Simulation summary

compound; symmetry; functional; E_f [eV per atom]
K2ZnSiO4; I-4; LDA; -2.42
hafnium disulfide; R-3m; r²SCAN+rVV10; -1.80
K2BeSnS4; I-42m; r²SCAN+rVV10; -1.09
RbMg2Bi2; I4/mmm; r²SCAN+rVV10; -0.46
RbTiF5; Pmma; r2SCAN; -3.55
Sc2NbMoC4; R-3m; r2SCAN; -0.59
NaLiBeF4; R-3; r2SCAN; -3.27
TiSnOF4; P4; r2SCAN; -3.01
Li2LaGeN2; P21/m; r²SCAN+rVV10; -0.83
SrAl2As2; R-3m; r2SCAN; -0.82
AgSiF5; I-4; r2SCAN; -2.74
Mg2Zr2Se2S3; P-3m1; r2SCAN; -1.58
Co3Ge2Si; P6/mmm; r²SCAN+rVV10; -0.11
V2WOs2Si; P-3m1; r2SCAN; -0.39
LiBaP; P-6m2; r²SCAN+rVV10; -1.08
ScAl3O3N2; P63mc; r2SCAN; -2.68
full-Heusler Ru2TiSi; -; r2SCAN; -0.97
LiTiN3; R-3m; r²SCAN+D4; -1.06
Pd2AuIn; I4/mmm; r2SCAN; -0.47
ZrBe; Cmcm; r2SCAN; -0.09
AgCrGeS4; Pm; r2SCAN; -0.54
LuPd2Sn; Fm-3m; r2SCAN; -0.89
RuBe2; I4/mmm; r2SCAN; -0.20
Na2SnOTe; Immm; r2SCAN; -1.07